Calculated properties

monoclinic KC₆HO₄Cl₂·2H₂O in P2₁/c, No. 14 / r2SCAN+rVV10 / bulk elastic modulus: 23 GPa
Y2NiPtGa4 in Amm2 / r²SCAN / stiffness coefficient c11: 162 GPa / stiffness coefficient c12: 111 GPa / stiffness coefficient c13: 46.3 GPa / stiffness coefficient c22: 193 GPa / stiffness coefficient c23: 80.9 GPa / stiffness coefficient c33: 167 GPa
tetragonal Zn₂Rh₄MnGe in P4/mmm, No. 123 / r²SCAN / plasma frequency: 3.94 eV / root-mean-square Fermi velocity: 4.38 ×10⁵ m/s / product of electrical resistivity ρ and carrier mean free path λ: 14.8 ×10⁻¹⁶ Ω m² / minimum plasma frequency: 3.80 eV / ωp,max: 4.01 eV / figure of merit ρλ along the optimal transport axis: 14.5 ×10⁻¹⁶ Ω m²
monoclinic Cu₃GeSe₂S₂ in C2, No. 5 / r²SCAN / rigidity modulus: 29.7 GPa / Young's modulus of elasticity: 79.3 GPa / Poisson's ratio (μ): 0.33 / D_calc: 5.18 g/cm³ / hydrostatic bulk modulus: 78.9 GPa / universal anisotropy factor AU: 0.93
hexagonal BiSnTi₄N₂ in P6̄m2, No. 187 / r²SCAN / average Bader volume of Ti: 10.2 Å^3 / average Bader volume of Sn: 26.9 Å^3 / average Bader volume of Bi: 27.3 Å^3 / average Bader volume of N: 12.5 Å^3
monoclinic InPt₂Pd₄ in C2/m, No. 12 / r²SCAN / average volume per atom: 16 Å³/atom
monoclinic V₂Mg₂CuO₈ in P2₁/c, No. 14 / HSE06 / calculated min. direct gap: 3.67 eV
triclinic C₁₂H₁₀CuIN₆ in P1̄, No. 2 / r2SCAN+rVV10 shifted to the HSE06 gap / calculated absorption onset energy minus bandgap: 0.06 eV / direct-transition absorption onset at α = 10 × 10⁴ cm⁻¹: 3.34 eV / optical absorption coefficient for vertical transitions at a wavelength of 589 nm: 0.00 per μm / ideal solar cell efficiency for a 0.5 μm thick absorber with direct absorption only: 14.8 %
orthorhombic Al₃Ir₂La in Cmcm, No. 63, 193Ir nuclear gamma resonance (NGR) spectrum / r²SCAN / isomer shift (IS) at the Ir site relative to Ir metal: 0.38 mm/s
triclinic VYSeS₃ in P1̄, No. 2 / r2SCAN+rVV10 / stiffness coefficient c11: 62.3 GPa / stiffness coefficient c12: 9.0 GPa / stiffness coefficient c13: 10.7 GPa / stiffness coefficient c22: 47.8 GPa / stiffness coefficient c23: 8.0 GPa / stiffness coefficient c33: 29.2 GPa
cubic Rb₂GeF₆ / r²SCAN / bulk-to-shear modulus ratio: 2.29 / longitudinal wave velocity: 2.91 km/s / transverse sound velocity: 1.53 km/s / Debye sound velocity vD: 1.71 km/s / Debye temp.: 198 K / minimum lattice thermal conductivity κ_min: 0.50 W/m·K
V2Rh3Cu in Cmmm / r²SCAN / dNN(V–Rh): 2.60 Å / dNN(Rh–Cu): 2.61 Å